Within r²SCAN+rVV10, a free-standing (111) slab of polar orthorhombic (Pca21) Hf0.5Zr0.5O2 with 2 cation layers (P ∥ c, alternating Hf/Zr planes, 4 H2O(ads) per face and 1 H⁺ moved (P+ face → P− face) per 45 Å²) (remark: not checked against measurements; some molecules are loosely bound and turn easily; sensitive to the arrangement of H; the k-mesh can miss a band edge) is found to have an electron affinity (from the bulk band edge, polarization's positive face) of 1.62 eV and an electron affinity (from the bulk band edge, polarization's negative face) of 0.59 eV.

Within one-shot HSE06 on r²SCAN+rVV10 orbitals and geometries, a free-standing (011) slab of polar orthorhombic (Pca21) HfO2 with 8 cation layers (polar axis c, with 1 × (O²⁻ added on the positive face and O²⁻ taken off on the negative face) per 37 Å² cell) (remark: not checked against measurements; it may have no barrier to the lower form; only metastable; the k-mesh can miss a band edge) is found to have an electron affinity (from the bulk band edge, polarization's positive face) of 1.84 eV and an electron affinity (from the bulk band edge, polarization's negative face) of 0.17 eV.

a slab model of the monoclinic ZrO2 (001) surface (P21/c, free-standing, 6 cation layers) (1 HCl(ads) per side per cell, cell area 27 Å²) was studied in HSE06 on r²SCAN+rVV10 geometries (remark: not checked against measurements; sensitive to the arrangement of H; the k-mesh can miss a band edge), where its electron affinity (from the bulk band edge, face with the higher vacuum level) equals 3.15 eV and its electron affinity (from the bulk band edge, face with the lower vacuum level) equals 3.11 eV.